Si(nPr)Cl3 adsorbed on bare Co(0001), coverage 1.19 per nm², reacted: split into SiC3H7Cl (on Co) and 2 × Cl (on Co), 2 Si-Cl bonds opened
functional: rev-vdW-DF2
remark: the same calculation in r2SCAN+rVV10 missed its lab check; other products may be lower
adsorption energy with surface reaction, referenced to the gas-phase molecule (exothermic negative): -2.41 eV

InGaZnO$_4$ (P2/m, no. 10), P$_\text{O}$ center, with its cations ordered, on the O site with 3 In + 1 Zn neighbours at a mean 2.12 Å, net spin 0 μB at charge +7 and 1 μB at charge +6, in a metastable form at charge +7
functional: HISS
remark: it has rearranged away from the named sites; one charge is never the lowest (negative U); an unsure charge correction; this method missed its lab check
(+6/+7) defect level above the top of the valence band: 1.25 eV
(+6/+7) defect level below the bottom of the conduction band: 2.79 eV

N adatom overlayer on Al/Rh-terminated RhAl(110), 1.01 nm² cell
functional: rev-vdW-DF2
work function of the adsorbate-covered surface at 1.0 per nm²: 5.02 eV
Bader net charge per adsorbed species (mean) at 1.0/nm²: -1.73 e
work function of the adsorbate-covered surface at 4.0 per nm²: 5.21 eV
Bader net charge per adsorbed species (mean) at 4.0/nm²: -1.73 e

Ru$_2$Al$_3$ (I4/mmm, no. 139), Ru$_\text{Al}$ center, the 2a Al site
functional: RPBE + dilute-defect thermodynamics
remark: not checked against measurements
low-T effective defect formation energy, E$_f$^eff, for the on-stoichiometry crystal: 1.73 eV

interstitial H in the subsurface of Si-terminated IrSi(011), axes b < a < c, 1.3 H atoms/nm², most stable site up to 2.15 Å deep
functional: rev-vdW-DF2
vibrational wavenumber of H in the frozen host (lowest of its three modes): 568 cm⁻¹
middle of three vibrational eigenfrequencies with only the H atom free to move: 639 cm⁻¹
frozen-host frequency of the hardest of the three vibrational modes of the hydrogen atom: 920 cm⁻¹

antipolar Pbca polymorph of Hf$_{0.5}$Zr$_{0.5}$O$_2$ co-substituted with aluminum (3.12% of metal sites) and gallium (3.12% of metal sites) and compensated by oxygen vacancies (1.56% of oxygen sites), stress-free, one quasi-random Hf15Zr15AlGaO63 cell
functional: r²SCAN
remark: not checked against measurements
energy relative to the polar orthorhombic Pca2_1 phase: 0.1 meV per formula unit

GaF$_2$ + CH$_3$F abstraction channel of the gas-phase GaF$_3$ + CH$_3$ reaction
functional: ωB97M-V//ωB97X-D3(BJ)
Eckart tunnelling factor κ at 100 °C for the highest TS: 1.7
Eckart tunnelling factor κ at 200 °C for the highest TS: 1.4
Eckart tunnelling factor κ at 300 °C for the highest TS: 1.3
Eckart tunnelling factor κ at 400 °C for the highest TS: 1.2

clean Si(111)-2×2 with adatoms, reaction BCl3(g) → BCl2* + Cl* (dissociative adsorption; BCl2 goes to the Si rest atom and Cl to the Si adatom) at an adatom and the nearest rest atom (bare Si and bare Si), 1.54 nm² cell
functional: r2SCAN+rVV10
product bond length r(B–Si) for the newly formed bond: 2.02 Å
product bond length r(Cl–Si) for the newly formed bond: 2.07 Å

an isolated pair of neutral Mg and Sc atoms, lowest electronic state found, relative to the separate atoms
functional: scalar-relativistic ωB97M-V
remark: not checked against measurements
two-body interaction energy at 1.6 Å separation: 8.801 eV
two-body interaction energy at 1.8 Å separation: 5.119 eV
two-body interaction energy at 2 Å separation: 3.047 eV
two-body interaction energy at 2.2 Å separation: 1.832 eV
two-body interaction energy at 2.4 Å separation: 1.168 eV
two-body interaction energy at 2.6 Å separation: 0.859 eV

β-Si3N4(0001) with 6.0 NH2 and 6.0 NH per nm², etch step (*N)2(*NH)Si(OH) + H2O(g) → (*N)2Si(OH)2···*NH2 (H2O adding across the Si-N back bond (to *NH)), 1.50 nm² cell
functional: HSE06-D3(BJ)//r2SCAN+rVV10
remark: not checked against measurements
E$_{ads}$ of the reactant (negative if bound): -0.53 eV
product energy relative to the separated reactants: 1.08 eV

polar Pca2₁ phase of HfO$_2$ with 3.12 cat.% Sr and compensating vacancies on 1.56% of O sites, clamped to the polar phase's (001) plane at -2% biaxial strain, in its own lowest orientation, one quasi-random Hf31SrO63 cell
functional: r2SCAN+rVV10
V per cation: 33.28 Å3
half the trace of the in-plane stress tensor (tensile positive): -0.9 GPa

MoOCl4 adsorbed on diamond(100)-(2×1), with one H on each dimer atom, coverage 0.99 per nm², intact
functional: rev-vdW-DF2//r2SCAN+rVV10
remark: not checked against measurements; the gap nearly closes, so it's sensitive to the cell and method
adsorption energy, defined as E(adsorbate/surface) − E(surface) − E(free adsorbate): -0.77 eV

w-AlN, V$_\text{Al}$ center, in its lowest form at each charge
functional: HSE06
remark: not checked against measurements
formation enthalpy change ΔH$_f$ of the defect (q = -1, E$_F$ = E$_{VBM}$) at -1.5% hydrostatic volumetric strain: 70 meV
formation enthalpy change ΔH$_f$ of the defect (q = -1, E$_F$ = E$_{VBM}$) at +1.5% hydrostatic volumetric strain: -86 meV
formation enthalpy change of the defect in charge state -1 with -2% equibiaxial strain in the (001) plane, Fermi energy at the valence-band edge: 347 meV
formation enthalpy change of the defect in charge state -1 with +2% equibiaxial strain in the (001) plane, Fermi energy at the valence-band edge: -474 meV
change in defect formation energy at -1% strain under uniaxial stress along [100] for charge state -1, most favorable orientation, Fermi level at the VBM: 58 meV
change in defect formation energy at +1% strain under uniaxial stress along [100] for charge state -1, most favorable orientation, Fermi level at the VBM: -104 meV

L12 Al$_3$Sc (Pm$\bar{3}$m, no. 221), Pd$_\text{Sc}$ center
functional: PBEsol
remark: not checked against measurements
lowest eigenvalue of the elastic dipole tensor (positive for lattice expansion): -1.7 eV
intermediate eigenvalue of the elastic dipole tensor (positive for lattice expansion): -1.7 eV
maximum eigenvalue of the elastic dipole tensor P$_{ij}$ (positive = expansive): 1.4 eV

Co substituting for Al at the (101)[010] symmetric tilt grain boundary in θ-CuAl$_2$, 1.08 solute atoms per nm²
functional: r²SCAN
remark: not checked against measurements; a lower structure of the clean boundary exists
ΔE$_{seg}$, most stable site, referenced to the like site in bulk CuAl$_2$ (negative for binding): -0.75 eV

Al (Fm$\bar{3}$m, no. 225), Rh$_\text{Al}$ center
functional: RPBE
remark: the same calculation in PBEsol missed its lab check
relaxation volume: -9.3 Å3
dE_f/dε for biaxial strain in the (111) plane, tension positive: 48 meV/%
∂E$_{form}$/∂ε for [100] uniaxial loading with free lateral relaxation, tensile strain positive: 13 meV/%

gaseous ZnEt(NEt2)⁻, doublet, anion of: (diethylamido)(ethyl)zinc
functional: ωB97X-D3(BJ)
remark: the ion is at best metastable
Zn–C distance (center to ligand): 2.044 Å
interatomic distance d(Zn-N): 1.950 Å
C-Zn-N bond angle: 118 deg

α-AlF3(01-12) with one added AlF3 unit, ligand transfer F* + Sn(acac)2 → acac* + SnF(acac), which hands acac to the added Al atom (originally bonded to 5 F), 1.92 nm² cell
functional: r2SCAN+rVV10
remark: the product has a lower form
ΔE$_{ZPE}$ for the reaction, from isolated reactants to isolated products: 0.01 eV

interstitial H in amorphous In-Ga-Zn oxide (In:Ga:Zn = 2:2:1), mean over samples
functional: DD-PBE0 + transition-state theory with r2SCAN prefactors
remark: a learned potential made the glass; the activation energy is too high, to judge by measurements
log10 diffusion coefficient (cm²/s) of the defect with charge +1 at T = 100 °C: -18.6
log10 diffusion coefficient (cm²/s) of the defect with charge +1 at T = 200 °C: -15.0
log10 diffusion coefficient (cm²/s) of the defect with charge +1 at T = 300 °C: -12.6
log10 diffusion coefficient (cm²/s) of the defect with charge +1 at T = 400 °C: -10.9

Sb-doped In$_2$O$_3$ (Ia-3, 9.5×10²⁰ cm⁻³, 3.12% of In sites substituted), periodic array of neutral dopants, site beside 6 O, at the undoped r2SCAN lattice, site symmetry -3, no spin-orbit coupling
functional: LAK on r2SCAN geometries
remark: the same calculation in HSE06 missed its lab check; another form is close in energy, and other methods may prefer it
calculated ΔE$_g$ on doping (host-like band edges): -0.147 eV

step in which adsorbed CHCHCCHC and adsorbed O react to give adsorbed CCHCCHC and adsorbed OH on Ni(111)
functional: rev-vdW-DF2
remark: this method missed its lab check
energy barrier measured from the isolated adsorbed reactants: 1.55 eV

gaseous MoF5(NCO)⁻, doublet, anion of: pentafluoro(isocyanato)molybdenum
functional: ωB97X-D3(BJ)
remark: a structure keeps a stray imaginary mode
center-to-ligand d$_{min}$(Mo–F): 1.875 Å
max. central atom-ligand distance d(Mo-F): 1.892 Å
interatomic distance d(Mo-N): 2.025 Å
smallest F–Mo–F bond angle: 87 deg
widest angle at molybdenum between two Mo–F bonds: 180 deg
smallest fluorine–molybdenum–nitrogen angle: 90 deg

gas-phase dissociative electron attachment e⁻ + B(iPr)Cl2 → B(iPr)Cl⁻ + Cl
functional: PBE0-D3(BJ)//ωB97X-D3(BJ)
remark: not checked against measurements
thermodynamic threshold (T = 0 K): 4.63 eV

hydroxylated α-quartz SiO$_2$(0001) (9.7 geminal OH/nm²), N atom (in C8H26N4Sn; bonded to H, 2 C and Sn; donating an H bond to O) of reacted Sn(NMe2)4 (turned into C8H26N4Sn (with H2 from the slab, on O)), coverage 0.70 per nm²
functional: r2SCAN ΔSCF on r2SCAN+rVV10 geometries
remark: its lab check passed, but had no case like this; other products may be lower
N 1s binding energy (referenced to the vacuum level of the adsorbate-free surface, calibrated to one measured line): 405.46 eV

Ga–Ir pair (neutral atoms, isolated), lowest electronic state found, relative to the separate atoms
functional: scalar-relativistic CCSD(T)
remark: not checked against measurements; lacks spin-orbit coupling, which matters here
two-body interaction energy at 1 Å separation: 178.4 eV
two-body interaction energy at 1.1 Å separation: 111.5 eV
two-body interaction energy at 1.2 Å separation: 69.87 eV
two-body interaction energy at 1.3 Å separation: 43.35 eV
two-body interaction energy at 1.4 Å separation: 26.30 eV
two-body interaction energy at 1.5 Å separation: 15.32 eV

unsupported (011) nanosheet comprising 12 cationic layers of orthorhombic Pca21-HfO$_2$, polar axis c, with 3 H2O taken up on each face and 1 × (H⁺ taken off on the positive face and H⁺ added on the negative face) per 37 Å² cell
functional: r2SCAN+rVV10
remark: not checked against measurements
layer-averaged bond length for cation layer 7 (layer 1 at the positive polar face): 2.131 Å
layer-averaged bond length for cation layer 8 (layer 1 at the positive polar face): 2.131 Å
layer-averaged bond length for cation layer 9 (layer 1 at the positive polar face): 2.130 Å
layer-averaged bond length for cation layer 10 (layer 1 at the positive polar face): 2.131 Å
layer-averaged bond length for cation layer 11 (layer 1 at the positive polar face): 2.130 Å
layer-averaged bond length for cation layer 12 (layer 1 at the positive polar face): 2.109 Å

Mo(NH$_3$)Cl$_2$* → Mo(NH$_3$)Cl* + Cl* on the Mo/N-terminated β-Mo$_2$N(001) surface
functional: harmonic transition-state theory on optB88-vdW//rev-vdW-DF2
remark: the same calculation in rev-vdW-DF2 missed its lab check on barriers
log10 k$_{fwd}$ (s⁻¹) at 200 °C: 8.4
log10 k$_{fwd}$ (s⁻¹) at 300 °C: 9.2
log10 k$_{fwd}$ (s⁻¹) at 400 °C: 9.8
log10 of the site-normalized backward rate constant in s⁻¹ at unit coverages, 300 °C: 11.9

the reaction AlH(CH3)F* → AlH(CH3)* + F* on Al-terminated γ-TiAl(110)
functional: RPBE//rev-vdW-DF2
forward activation barrier from the adsorbed reactant: 0.38 eV
transition-state energy relative to the gas-phase reactant: -0.87 eV

an isolated pair of neutral Co and Re atoms, lowest electronic state found, relative to the separate atoms
functional: scalar-relativistic ωB97M-V
remark: not checked against measurements
two-body interaction energy at 0.3 Å separation: 11008.7 eV
two-body interaction energy at 0.35 Å separation: 7266.5 eV
two-body interaction energy at 0.4 Å separation: 4899.2 eV
two-body interaction energy at 0.45 Å separation: 3414.0 eV
two-body interaction energy at 0.5 Å separation: 2446.2 eV
two-body interaction energy at 0.6 Å separation: 1312.7 eV

CH$_3$CH(CH$_3$)OH* → CH$_3$CH(CH$_3$)O* + H* on N/Ti-terminated TiN(100)
functional: RPBE//rev-vdW-DF2
remark: not checked against measurements
Δ$_r$E for separately adsorbed species: -0.25 eV

clean Pt(111), MoCl5 adsorbed on a full inhibitor layer of bis(dimethylamino)dimethylsilane (bound by SiMe2(NMe2)2 → SiC6H17N2* + ½ H2; 1.2 per nm²), 1.67 nm² cell, gas at 10 Pa
functional: transition-state theory on optB88-vdW//r2SCAN+rVV10
remark: not checked against measurements; its electronic state is in doubt; with estimated vibrations
log10 of the fractional coverage of physisorbed or chemisorbed intact molecules in equilibrium with the gas at 400 °C, not counting reactions: 0.0

WSi$_2$ (I4/mmm, no. 139)
functional: r²SCAN
remark: not checked against measurements
ballistic conductance per cross-sectional area of the bulk crystal for [1$\bar{1}$$\bar{1}$] transport at 300 K: 0.152 ×10¹⁵ S/m²